{"formula": "gaseous CF3CHO", "case": "name: trifluoroacetaldehyde", "xc": "r2SCAN-D4//ωB97X-D3(BJ)", "remark": "not checked against measurements", "anion vertical detachment energy [eV]": 1.25}
{"formula": "zincblende GaP", "sg": "F-43m, cubic", "case": "C substitutional on Ga (C_Ga), [defect] = 1×10²⁰ cm⁻³, q = +1, ignoring scattering from mobile carriers", "xc": "PBEsol (partly with r2SCAN force constants) + T-matrix and Boltzmann transport", "remark": "the same calculation in r2SCAN missed its lab check on dopants that give free carriers", "κ_L (300 K, defect mass perturbation only) [W m⁻¹ K⁻¹]": 65.4}
{"formula": "SiH3SiH2SiH2(ads) → SiH2SiH2(ads) + SiH3(ads) on Mo5Si3(110) with Si termination", "xc": "RPBE//rev-vdW-DF2", "remark": "a bond is so stretched that an adsorbate may be little more than its pieces", "forward activation barrier from the adsorbed reactant [eV]": 0.30}
{"formula": "Si(100)-(2×1), with one OH and one H on each dimer, and every OH on the same side of the row", "case": "O atom (bonded to 2 Si of the surface) of reacted MeSO3H (split into CH4O2S (with no bond to the surface) and O (on Si)), coverage 0.85 per nm²", "xc": "r2SCAN on r2SCAN+rVV10 geometries", "remark": "other products may be lower", "Bader charge on O in the ground state [e]": -1.63, "final-state partial charge on O from Bader analysis, including the charge of the core hole [e]": -0.96, "screening electrons gained by the adsorbate with the core hole (Bader count, which overstates charge transfer)": 0.29}
{"formula": "inward diffusion of N at the Rh(111) surface", "case": "the most weakly bound atom of an adsorbed layer of 5.3 N atoms/nm² (3 per cell), with the others left on the surface, from its most stable site up to 2.15 Å deep to that 2.15 to 4.3 Å deep", "xc": "BEEF-vdW + harmonic transition-state theory on rescaled rev-vdW-DF2 geometries and vibrations", "remark": "not checked against measurements", "log10 k (k in s⁻¹) at 200 °C": -7.4, "log10 k (k in s⁻¹) at 300 °C": -3.8, "log10 k (k in s⁻¹) at 400 °C": -1.3}
{"formula": "gas-phase dissociative ionization e⁻ + Ir(thd)(CO) → Ir(CO) + thd⁺ (rearranged) + 2 e⁻", "case": "thd: 2,2,6,6-tetramethyl-3,5-heptanedionato", "xc": "ωB97M-V//ωB97X-D3(BJ)", "remark": "not checked against measurements", "minimum energy thermochemically required for the reaction at 0 K [eV]": 9.67}
{"formula": "the gas-phase dissociation SiH2Me⁻ → SiHMe⁻ + H", "xc": "ωB97M-V//ωB97X-D3(BJ)", "remark": "not checked against measurements", "ΔE_diss(0 K) [eV]": 3.32}
{"formula": "HCl on hydroxylated bixbyite Y2O3(111) with 3.1 bridging OH per nm²", "case": "coverage 0.52 per nm², reacted: split into Cl (on Y) and H (on O), 1 Cl-H bond opened", "xc": "ωB97M-V//r2SCAN+rVV10", "remark": "not checked against measurements; other products may be lower", "E_ads for reactive adsorption from the gas phase (negative if exothermic) [eV]": -2.95}
{"formula": "amorphous Ga2O3", "case": "O atom (bonded to 4 Ga; to 3 Ga without the defect; 2.13 Å from the defect) at an O vacancy (charge +2; the missing O was bonded to 3 Ga; nearest metals Ga at 1.8 Å, Ga at 2.2 Å, Ga at 2.4 Å, Ga at 2.4 Å and Ga at 3.2 Å)", "xc": "LAK on r2SCAN geometries", "remark": "such values missed their lab check; a learned potential made the glass; includes a lasting rearrangement of the glass", "C_Q(¹⁷O) [MHz]": -3.53}
{"formula": "AlN(0001) with a mixed 3:1 NH2:NH3 termination, one group on every top Al atom", "case": "reaction Ru(tmm)(CO)3 → Ru(tmm)(CO)2* + CO (Ru(tmm)(CO)3 = tricarbonyl(trimethylenemethane)ruthenium), A = 1.00 nm², P = 10 Pa", "xc": "transition-state theory on optB88-vdW//r2SCAN+rVV10", "remark": "r2SCAN+rVV10 missed its lab check on sticking probabilities; the polar slab has an unscreened field; the saddle may be that of another motion", "log10 of the net rate per site in s⁻¹ at 150 °C, ignoring competing reactions": -12.6, "log10 of the net rate per site in s⁻¹ at 250 °C, ignoring competing reactions": -10.2, "log10 of the net rate per site in s⁻¹ at 350 °C, ignoring competing reactions": -8.5, "log10 of the net rate per site in s⁻¹ at 450 °C, ignoring competing reactions": -7.2}
{"formula": "hexagonal ZrP", "sg": "P63/mmc", "case": "r2SCAN structure", "xc": "LAK", "specific Sharvin conductance, (0001) plane [×10¹⁵ S/m²]": 0.230, "specific Sharvin conductance, (10-10) plane [×10¹⁵ S/m²]": 0.330, "specific Sharvin conductance, (11-20) plane [×10¹⁵ S/m²]": 0.338, "specific Sharvin conductance, (10-11) plane [×10¹⁵ S/m²]": 0.325}
{"formula": "a-InGaZnO4 (cooling rate 3 K/ps)", "case": "Zn atom (bonded to 4 O; to 5 O without the defect; 2.45 Å from the defect) at interstitial H (charge -1; as H on metal; nearest metals In at 1.7 Å, Zn at 2.5 Å, Ga at 2.7 Å, Ga at 2.7 Å and Ga at 3.6 Å)", "xc": "HSE06 on r2SCAN geometries", "remark": "such values missed their lab check; a learned potential made the glass; usually not the lowest form at this charge; includes a lasting rearrangement of the glass", "⁶⁷Zn quadrupole coupling constant (C_Q) [MHz]": 30.1}
{"formula": "electron-attachment-induced fragmentation of vapor-phase C5F12 into CF3CF2CF2CF2CF2⁻ and neutral F", "case": "parent molecule: perfluoropentane", "xc": "r2SCAN-D4//ωB97X-D3(BJ)", "remark": "not checked against measurements", "minimum energy thermochemically required for the reaction at 0 K [eV]": 3.25}
{"formula": "gas-phase reaction NHCl2 → NHCl + Cl", "xc": "PBE0-D3(BJ)", "initial-state N-Cl bond length for the ligand that is lost [Å]": 1.735, "total Wiberg-Mayer bond order to the leaving ligand": 1.00, "relaxed force constant of the dissociating bond [N/m]": 276, "total Bader charge of the departing ligand in the reactant complex [e]": 0.04, "electronic dissociation energy to unrelaxed fragments [kJ mol⁻¹]": 211}
{"formula": "c-Ge (Fd-3m) at a substitutional Al doping level of 3.4×10²⁰ cm⁻³ (atomic fraction 0.781%)", "case": "periodically doped with neutral impurities, r2SCAN cell parameters from before doping, excluding SOC, CB edge read at the L point", "xc": "TASK on r2SCAN geometries", "remark": "the same calculation in HSE06 missed its lab check; the band edge that is followed isn't the host's outermost in this method", "computed doped-minus-undoped band gap difference using the host-like band edges [eV]": -0.014}
{"formula": "subsurface F interstitial in Mo(110)", "case": "F areal density 1.8 nm⁻², energetically preferred site between 2.15 and 4.3 Å deep", "xc": "BEEF-vdW on rescaled rev-vdW-DF2 geometries", "remark": "the same calculation in rev-vdW-DF2 missed its lab check on pure metals", "F absorption energy relative to gas-phase HF − ½ H2 (negative = exothermic) [eV]": 4.07, "ΔE relative to on-surface F [eV]": 5.36}